DFT results

With hybrid DFT (HSE06), we obtain for K2MnCl5Br (space group I4mm, tetragonal) a volume of 27 Å³ per atom. Calculations on AgMgVSO3 (space group P1, triclinic) with DFT (PBEsol) yield a formation energy of -1.7 eV per atom. With DD-r2SCANH+SOC, we obtain for Bi3AlSe6 (space group R3m, rhombohedral) (remark: doubtful: the k-points may have missed a band edge, or a crossing of bands) a calculated band gap of 0.5 eV. Calculations on LiHBrI (space group Pm, monoclinic) with DFT (PBEsol) yield a volume of 26 Å³ per atom. Calculations on MgAgPtZn (space group F-43m, cubic) with hybrid DFT (HSE06) yield a density of states within about 0.2 eV of the Fermi level of 0.265 states/eV per atom and a mean Fermi velocity of 12.50 10⁵ m/s. Calculations on LaCo2Ga2B (space group P4/mmm) (+3.38% shear strain between [100] and [001]) with SCAN+rVV10 yield a density of states within about 0.2 eV of the Fermi level of 0.415 states/eV per atom, a spin polarisation near the Fermi level of 41.10 % and a largest spin moment on one atom of 0.912 μB. Calculations on Ba2NF (space group R-3m, rhombohedral) (at 2 GPa) with DFT (r2SCAN) (remark: without LO-TO splitting) yield a highest zone-center phonon of 401 cm⁻¹. With PET-OMAD-S (machine-learned potential), we obtain for Si4C3Ge (space group P-43m, cubic) (at 6 GPa) a volume of 12 Å³ per atom. With r2SCAN+D3(BJ), we obtain for Nb4TeSe (space group Imma, orthorhombic) a density of states within about 0.4 eV of the Fermi level of 0.560 states/eV per atom, a highest zone-centre vibration of the computed cell of 261.7 cm⁻¹ and an energy of mixing from Nb2Se and Nb2Te in the P4/nmm structure of 1.049 meV/atom. Calculations on SrTiO3 (space group Imma) with DFT (r2SCAN) yield a highest zone-centre vibration of the computed cell of 835.6 cm⁻¹. Calculations on Pt3TeO2Se3 (space group Cm, monoclinic) with r2SCAN+rVV10 yield a formation energy of -0.4 eV per atom. Calculations on VCrC (space group P3m1, trigonal) with DFT (PBEsol) yield an elastic constant C13 of 128.0 GPa, an elastic constant C33 of 490.5 GPa, an elastic constant C44 of 115.7 GPa, a Poisson's ratio (Hill average) of 0.241, a longitudinal speed of sound in a polycrystal of 8.504 km/s and a transverse speed of sound in a polycrystal of 4.967 km/s. Calculations on Cd2HgS2Te (space group Imm2, orthorhombic) (ε_biax = +3% in the (010) plane, all other strains zero) with B1WC yield a calculated smallest direct gap of 0.800 eV. With rVV10, we obtain for Ti4S5Te3 (space group P3m1, trigonal) a density of 4.429 g/cm³, a mean distance to the nearest neighbour of 2.565 Å, a lattice constant a of 3.564 Å, a lattice constant c of 25.04 Å and a mean distance from the Ti site to its 6 nearest neighbours of 2.583 Å. Calculations on Zr2AuCd (space group P4mm, tetragonal) with rSCAN yield a density of states within about 0.2 eV of the Fermi level of 0.348 states/eV per atom and a mean Fermi velocity of 5.074 10⁵ m/s. Calculations on MoRh (space group P4/mmm, tetragonal) with DFT (LDA) yield a volume of 14 Å³ per atom.